DFT results

Y3Ag2In (P4/mmm), (110) surface, 10.2 Å film; HSE03; work function 3.49 eV
Pt5NiGe3(010) (Amm2), 17.3 Å slab; r²SCAN; work function 5.02 eV
Pt2Au2Cu3(010) (P-1), 10.7 Å slab; vdW-DF3-opt1; work function 5.42 eV
Cu2GeSe2Te(100) (Imm2), 6.1 Å slab; r²SCAN; work function 5.31 eV
FeCo4Al3(110) (P4/mmm), 10.0 Å slab; GGA-PBEsol; work function 4.95 eV
Mg4Co(001) (C2/c), 11.7 Å slab; HSE (remark: doubtful); work function 3.36 eV
PdAuSb2(10-10) (P-3m1), 3.7 Å slab; HSE; work function 5.03 eV
NbPtGe(010) (Pnma), 9.8 Å slab; v2-sregTM; work function 4.57 eV
Ir2Ni (Immm), (001) surface, 11.7 Å film; rev-vdW-DF2; work function 4.96 eV
Zr2PtSi2 (Immm), (100) surface, 7.6 Å film; LDA; work function 4.36 eV
HfAgZn(10-10) (P-62m), 20.1 Å slab; BEEF-vdW; work function 4.28 eV
MgSc4PtCu2(10-10) (R-3m), 5.4 Å slab; HISS; work function 3.35 eV